First-principles data

PBE gives ordered Mg0.4Zn0.6O (R-3m) (under uniaxial strain of +2% in the [11-20] direction, other dimensions fixed) a calculated energy band gap of 1.53 eV. In experiments on Mg0.4Zn0.6O (alloy, wurtzite, P63mc), the optical gap is 4.35 eV (film, 298 K, direct-gap plot, excitonic edge, barrier layer, optical transmittance).
MACE-MPA-0 (machine-learned potential) predicts that YLaSiGeO7 (P1) ((010) plane strained biaxially by +1.2%) has a strain energy per atom of 1.999 meV atom⁻¹ and an average in-plane stress (tensile positive) of 1.812 GPa.